Calculated properties

intermetallic AlCoMoNi [Pmmm]
functional: LDA
remark: doubtful: it includes the strain energy of another functional's geometry
energy of formation: -0.1 eV/atom

Hf2CSn MAX phase [P63/mmc]
functional: MS1
remark: doubtful: it includes the strain energy of another functional's geometry
energy of formation: -0.8 eV/atom

manganese ruthenium arsenide MnRuAs4 [P2/m]
functional: RPA@PBEsol
remark: doubtful: it includes the strain energy of another functional's geometry
energy of formation: -0.3 eV/atom

In3AlAs4 [R3m]
functional: PET-MAD-S 1.6 (machine-learned potential)
energy of formation: -0.4 eV/atom